NiPaF6 (space group Fm-3m) by r2SCAN+U -> magnetisation 0.24 T
RbSn(SO<sub>4</sub>)<sub>2</sub> (space group P-3) by r2SCAN meta-GGA -> net magnetic moment 0.1 μB/atom
TiNi<sub>6</sub>Pd (space group P4/mmm) by r2SCAN meta-GGA -> formation energy -0.2 eV/atom
Ca<sub>5</sub>Zn<sub>2</sub>Sn<sub>5</sub> (space group Immm) by r2SCAN meta-GGA -> plasma frequency 3.17 eV, rms Fermi velocity 6.58 ×10⁵ m/s, resistivity times mean free path 34.9 ×10⁻¹⁶ Ω m², lowest plasma frequency 2.49 eV, highest plasma frequency 4.12 eV, resistivity times mean free path along best axis 23.6 ×10⁻¹⁶ Ω m²
ordered FeTe<sub>0.25</sub>Se<sub>0.75</sub> (space group Amm2) by r2SCAN+rVV10 -> largest spin moment within a sphere 3.05 μB
Sc<sub>3</sub>Ni<sub>8</sub>Rh (space group R3m) by r2SCAN meta-GGA -> mean Bader basin volume (Sc) 10.3 Å³, mean Bader basin volume (Ni) 13.4 Å³, mean Bader basin volume (Rh) 18.0 Å³
C15H15BrO3 (space group P21) by r2SCAN+rVV10 -> energy above hull 219 meV/atom, cohesive energy 4.90 eV/atom, density 1.60 g/cm³
Ti<sub>8</sub>NiSn<sub>2</sub> (space group Cm) by r2SCAN meta-GGA -> mean Bader basin volume (Ti) 14.4 Å³, mean Bader basin volume (Ni) 19.7 Å³, mean Bader basin volume (Sn) 27.7 Å³